1. Ca7PtGa16Se16S16 (P2): DFT (PBEsol) shear modulus 21 GPa, Young's modulus 52 GPa
2. hexagonal InNb₃O₆ (P6̄2m): r²SCAN+rVV10, with faces that a learned potential relaxed and DFT didn't 5 nm particle formation energy from slabs optimized with a machine learning potential rather than DFT -2.275 eV/atom
3. LiZn6Al17Te32 (P2): the study of doping limits (r²SCAN, against HSE06's band edges) n-type dopability limit below the conduction-band minimum (CBM) 0.80 eV, p-type dopability limit above the valence band edge 0.83 eV, lower of the two doping limits, each measured into the gap from its band edge 0.80 eV
4. triclinic LaBi₁₁AuTa₃O₂₈ (P1), (001) surface: r2SCAN meta-GGA specific surface energy 0.59 J/m²